When alpha-AlH3 (-2.25% (10-10) biaxial strain, out-of-plane dimension fixed) is calculated with DFT (PBEsol), the ε(0) is 12.7. When GaAl2As3 in I-4m2 (+2% biaxial strain in the (001) plane, other dimensions held) is calculated with DFT (PBE) (remark: doubtful), the ε(0) is 14.2. We ran DFT (PBEsol) on ScInN2 in R-3m (+1.6% biaxial strain in the (0001) plane, other dimensions held) and found that its ε(0) is 53.1. When Ba2ZrSnO6 in P4/mmm (+3.6% biaxial strain in the (110) plane, other dimensions held) is calculated with DFT (PBEsol), the ε(0) is 66.6.